Computed values

compound & symmetry & functional & remark & magnetization M [μ_B/atom] \\
\hline
monoclinic Zn3GeP2Se2 & Pm & r2SCAN+rVV10 & - & 0.0 \\
tetragonal InAlN2 & I-42d & r2SCAN & - & 0.0 \\
orthorhombic NbNiOs & Pnma & r2SCAN & - & 0.0 \\
cubic MgCu3H & Pm-3m & r2SCAN & - & 0.0 \\
trigonal BaMgPt2O6 & P-31m & r2SCAN & - & 0.0 \\
orthorhombic PbPoTe & Fmmm & r2SCAN+rVV10 & - & 0.0 \\
Mn2Al3Ge & C2 & r2SCAN & - & 0.0 \\
monoclinic CoFeAu2O4 & P2/m & r2SCAN+U & - & 0.0 \\
rhombohedral Ba2AsF & R-3m & r2SCAN & - & 0.0 \\
Ca4LaN3 & R-3m & vdW-DF-cx & - & 0.0 \\
hexagonal TmZr3 & P6_3/mmc & r2SCAN & 4f moments left out & 0.0 \\
monoclinic mercury(II) metavanadate & C2/m & r2SCAN+U & - & 0.0 \\